{"formula": "(121̄) KSb₃S₅ surface", "sg": "P2₁/c", "xc": "r2SCAN+rVV10", "γ_surf [J m⁻²]": 0.3}
{"formula": "(100) Cd₂SeS surface", "sg": "P4̄m2", "xc": "r²SCAN", "γ_surf [J m⁻²]": 0.4}
{"formula": "(331) CaHgSi surface", "sg": "F4̄3m", "xc": "r2SCAN+rVV10", "γ_surf [J m⁻²]": 0.8}
{"formula": "(001) LiMn₃Ge₂Te₆ surface", "sg": "C2/m", "xc": "r²SCAN", "γ_surf [J m⁻²]": 0.3}
{"formula": "(102̄) GdTaO₃ surface", "sg": "P2₁", "xc": "r²SCAN", "γ_surf [J m⁻²]": 1.7}
{"formula": "(102) RuIr₂ZnGa₂Ge₂ surface", "sg": "Pnn2", "xc": "r²SCAN", "remark": "may be polar", "γ_surf [J m⁻²]": 1.8}
{"formula": "(101̄4) KPaO₃ surface", "sg": "R3̄c", "xc": "r²SCAN", "γ_surf [J m⁻²]": 1.0}
{"formula": "(101̄2) NH₄Ga₃F₉ surface", "sg": "P6₃mc", "xc": "PBEsol", "remark": "perhaps lowered by a distortion", "γ_surf [J m⁻²]": 0.0}